Computed values

Formula	Space group	System	Theory	Remark	Reduction in lattice thermal conductivity at 300 K [%]	1/κ_defective − 1/κ_pristine at 300 K [m K/kW]
α-Ga2O3	-	Cu interstitial, direction-averaged, q = +1, n_def = 1e20 cm⁻³, carrier-phonon scattering not included	r²SCAN + T-matrix and Boltzmann transport	this method missed its lab check on dopants that give free carriers; the defect's scattering is probably a little low; rough, as an atom is too loosely held to be harmonic	18	13
wurtzite AlN	P63mc	Ce on Al's site, neutral, 1 unpaired electron, 1e20 defects/cm³, averaged over directions	r²SCAN + T-matrix and Boltzmann transport	this method missed its lab check; leaves out scattering by the defect's spin or reorientation	68	6.2
monoclinic ZrO2	P21/c	H on O's site, threefold O site, charge +1, no free-carrier scattering, 1e20 defects/cm³, averaged over directions	HSE06 (partly with r²SCAN force constants) + T-matrix and Boltzmann transport	the same calculation in r2SCAN missed its lab check on dopants that give free carriers; the defect's scattering is probably a little low; the host's anharmonic force constants fit less well than usual	5.8	5.8
bixbyite In2O3	Ia-3	interstitial Ni, charge +2, 2 unpaired electrons, no free-carrier scattering, 1e20 defects/cm³	r²SCAN + T-matrix and Boltzmann transport	this method missed its lab check on dopants that give free carriers; the defect's scattering is probably a little low; leaves out scattering by the defect's spin or reorientation	15	13
wurtzite ZnO	-	Pd replacing Zn, charge state +1, 3 unpaired electrons, free-carrier scattering neglected, defect concentration 1 × 10²⁰ cm⁻³, directionally averaged	r²SCAN + T-matrix and Boltzmann transport	this method missed its lab check on dopants that give free carriers; the defect's scattering is probably a little low; leaves out scattering by the defect's spin or reorientation	33	10
zinc-blende Ge0.5Si0.5	F-43m	Cr replacing Ge, modeled as ordered, net defect charge -1 e, 2S = 3, defects at 1 × 10²⁶ m⁻³, scattering by free carriers omitted	r²SCAN + T-matrix and Boltzmann transport	this method missed its lab check on dopants that give free carriers; leaves out scattering by the defect's spin or reorientation; rough, as its electronic state depends on the k-points; the real, disordered material conducts heat much less well	80	31
zinc-blende GaSb	F-43m	Mn on Ga's site, charge -1, 5 unpaired electrons, no free-carrier scattering, 1e20 defects/cm³	r²SCAN + T-matrix and Boltzmann transport	this method missed its lab check on dopants that give free carriers; the defect's scattering is probably a little low; leaves out scattering by the defect's spin or reorientation	39	17
C	Fd-3m	Gd on C's site, neutral, 1 unpaired electron, 1e20 defects/cm³	r²SCAN + T-matrix and Boltzmann transport	this method missed its lab check; leaves out scattering by the defect's spin or reorientation; the force constants are rough; its structure depends on the supercell's size	88	3.0
zinc-blende BP	-	Cr replacing B, [defect] = 1×10²⁰ cm⁻³, q = -1, ignoring scattering from mobile carriers	HSE06 (partly with r²SCAN force constants) + T-matrix and Boltzmann transport	the same calculation in r2SCAN missed its lab check on dopants that give free carriers; from a small supercell, whose images affect the defect strongly	67	3.8
4H-SiC	P63mc	Cd replacing C, 4H, C(h) site, neutral charge state, 2 unpaired electrons, defect concentration 1×10²⁰ cm⁻³, directionally averaged	PBEsol (partly with r²SCAN force constants) + T-matrix and Boltzmann transport	the same calculation in r2SCAN missed its lab check; leaves out scattering by the defect's spin or reorientation; from a small supercell, whose images affect the defect strongly	73	6.5